Ag2PdO2 (Immm) by r²SCAN -> r2SCAN gap without the coupling 0.26 eV
orthorhombic Sr2CaTe3 (Immm) by r²SCAN -> r2SCAN gap without the coupling 2.05 eV
triclinic Y5GaS9 (P-1) by r²SCAN -> r2SCAN gap without the coupling 2.26 eV
CsNa2CuO2 (I4/mmm) by r²SCAN -> r2SCAN gap without the coupling 2.35 eV
monoclinic C7H8BiBr3Te (P2_1/c) by r²SCAN -> r2SCAN gap without the coupling 2.80 eV
triclinic Si2C2H3Cl5 (P-1) by r²SCAN -> r2SCAN gap without the coupling 5.70 eV
rhombohedral Na2YGaCl6 (R3) by r²SCAN -> r2SCAN gap without the coupling 4.19 eV
monoclinic Ge3S2Cl2 (C2/m) by r²SCAN -> r2SCAN gap without the coupling 1.08 eV